Q: What does N12 give for Ti2MoAl3 [No. 10]?
A: The density of states within about 0.4 eV of the Fermi level is 0.640 states/eV per atom.

Task: estimate the PET-MAD-S 1.6 (machine-learned potential) result for Mg2In [No. 139].
Answer: elastic constant C44 18.67 GPa, Poisson's ratio (Hill average) 0.313, longitudinal speed of sound in a polycrystal 4.138 km/s, transverse speed of sound in a polycrystal 2.159 km/s and elastic Debye temperature 253.9 K

Q: What does DFT-r2SCAN give for HgTlInSnBr4 [Cm]?
A: The calculated smallest direct gap is 1.921 eV.

Task: estimate the LC-ωPBE result for LaTeCl [P4/nmm].
Answer: calculated band gap 5.7 eV

Task: estimate the DFT-PBEsol result for Pt4Al3GaGe4 [No. 215] (remark: doubtful).
Answer: density of states within about 0.4 eV of the Fermi level 0.356 states/eV per atom

Q: What does DFT-r2SCAN give for MgSnBr6 [No. 148] (-1.5% biaxial strain in the (0001) plane)?
A: The lattice constant a is 6.550 Å, the lattice constant c is 18.28 Å, the density is 4.566 g/cm³, the mean distance to the nearest neighbour is 2.644 Å, the shortest distance from Sn to its first shell of neighbours is 2.637 Å and the longest distance from Sn to its first shell of neighbours is 2.637 Å.

Task: estimate the rVV10 result for Ba4Cl3FAt4 [I-42m].
Answer: hole mass (harmonic mean over directions) 0.772 m_e, shear modulus (Hill average) 11.48 GPa, Young's modulus (Hill average) 30.45 GPa, elastic constant C11 47.99 GPa and elastic constant C12 15.29 GPa

Task: estimate the DFT-PBEsol result for Ga3Al2P3Sb2 [R3m].
Answer: bulk modulus 67 GPa

Q: What does DFT-r2SCAN give for HfTa3CN3 [No. 221]?
A: The formation energy is -1.2 eV/atom.

Q: What does DFT-r2SCAN give for In3GaAs2Bi2 [Pmm2] (remark: metallic, and in good metals electrons carry most of the heat; the lattice part leaves out scattering by electrons, so may be too high)?
A: The lowest optical phonon at the zone centre (negative if imaginary) is 30.28 cm⁻¹, the mean lattice thermal conductivity at 300 K is 5.086 W/(m K) and the mean lattice thermal conductivity at 300 K with a single isotope of each element is 5.091 W/(m K).

Q: What does PBEsol+DMFT give for NbMoVCrC2 [No. 99]?
A: The calculated band gap is 0.0 eV.

Task: estimate the DFT-r2SCAN result for SrMgSn [No. 62] (remark: without LO-TO splitting).
Answer: highest zone-center phonon frequency 231 cm-1

Task: estimate the DFT-r2SCAN result for CaZrCo2 [No. 123].
Answer: lowest optical phonon at the zone centre (negative if imaginary) 120.3 cm⁻¹

Task: estimate the vdW-DF-C09 result for ordered Mg0.5Zn0.5O [No. 115] (-1% biaxial strain in the (001) plane).
Answer: volume 12 Å³/atom

Q: What does DFT-r2SCAN give for CuPt4 [No. 87] (+1.6% biaxial strain in the (001) plane)?
A: The volume is 15 Å³/atom.

Q: What does DFT-HSE06 give for Hf2ZrTiO8 [No. 35] (-1.2% biaxial strain in the (001) plane)?
A: The calculated band gap is 4.4 eV.

Task: estimate the DFT-PBEsol result for CuSbSn [P4/nmm] (remark: doubtful).
Answer: density of states within about 0.2 eV of the Fermi level 0.307 states/eV per atom

Task: estimate the DFT-r2SCAN result for YNi3Si2 [No. 65].
Answer: density 6.562 g/cm³, mean distance to the nearest neighbour 2.446 Å, lattice constant a 4.901 Å, lattice constant b 8.564 Å, lattice constant c 3.872 Å and mean distance from the Si site to its 8 nearest neighbours 2.413 Å

Q: What does DFT-PBEsol give for SrAg2PbCl6 [No. 148] (+1.5% uniaxial strain along [1-100])?
A: The volume is 28 Å³/atom.

Q: What does DFT-r2SCAN give for IrPtCu2 [P4mm]?
A: The density of states within about 0.2 eV of the Fermi level is 0.936 states/eV per atom, the mean Fermi velocity is 3.336 10⁵ m/s, the Drude plasma energy (mean over directions) is 5.594 eV, the Drude plasma energy (in the basal plane) is 6.059 eV, the Drude plasma energy (along c) is 4.522 eV and the resistivity times mean free path, ρλ (mean over directions) is 7.867 10⁻¹⁶ Ω m².

Q: What does DFT-HSE06 give for Cs2MnCl5Br [No. 107] (remark: without LO-TO splitting)?
A: The highest zone-center phonon frequency is 347 cm-1.

Q: What does SCAN give for Mn2CoSn [No. 216] (+2% biaxial strain in the (111) plane)?
A: The density of states within about 0.2 eV of the Fermi level is 0.219 states/eV per atom and the mean Fermi velocity is 7.852 10⁵ m/s.

Q: What does PBEsol+SOC give for ordered Hf0.75Ti0.25Zn [No. 229] (remark: doubtful: it includes the strain energy of another functional's geometry)?
A: The energy of mixing from TiZn and HfZn in the P4/mmm structure is 12.65 meV/atom.

Q: What does PET-MAD-S 1.6 (machine-learned potential) give for cubic TiAl3 (+3% shear strain between [110] and [001]) (remark: without LO-TO splitting)?
A: The highest zone-center phonon frequency is 373 cm-1.